At the DFT-r2SCAN level, Si: silicon with 2 Pt and 2 H added, structure 35f21c shows an energy relative to the initial configuration of -0.28 eV.

According to PBEsol, In2O3: In2O3 with 1 N and 2 H added, in charge state −1, structure 8bd904 has an energy relative to the initial configuration of -2.94 eV.

According to DFT-r2SCAN, GaN: GaN with 1 C and 1 O added, and 1 N removed, in charge state +2, structure 222d0b has an energy relative to the initial configuration of -1.48 eV.

According to PBEsol, Ru: the Ru(0001) surface with 1 C and 3 O added, structure 3d4308 has an energy relative to the initial configuration of -0.40 eV.

At the PBEsol level, C: diamond with 1 S, 2 Si and 1 H added, and 3 C removed, in charge state −1, structure 2de378 shows an energy relative to the initial configuration of -5.84 eV.

At the DFT-r2SCAN level, HfO2: monoclinic HfO2 with 1 Cu, 1 F and 1 H added, and 1 O removed, in charge state +1, structure 0a8687 shows an energy relative to the initial configuration of -1.33 eV.

At the DFT-r2SCAN level, SiO2: α-quartz with 1 B and 2 N added, and 1 O and 1 Si removed, structure 9ff429 shows an energy relative to the initial configuration of -2.66 eV.

According to PBEsol, MgO: MgO with 1 C and 2 H added, and 1 Mg removed, in charge state +2, structure 358d03 has an energy relative to the initial configuration of -6.48 eV.

According to PBEsol, MoS2: monolayer MoS2 with 3 O added, structure 8e96b4 has an energy relative to the initial configuration of -1.78 eV.

At the PBEsol level, InP: InP with 2 C and 2 O added, and 1 In and 1 P removed, in charge state −2, structure a5995a shows an energy relative to the initial configuration of 1.68 eV.

At the PBEsol level, TiN: the TiN(001) surface with 1 O and 2 H added, and 1 Ti removed, structure f1c886 shows an energy relative to the initial configuration of -0.61 eV.

At the PBEsol level, Cu: the Cu(100) surface with 1 Cu, 1 O and 1 H added, structure 779f27 shows an energy relative to the initial configuration of -0.02 eV.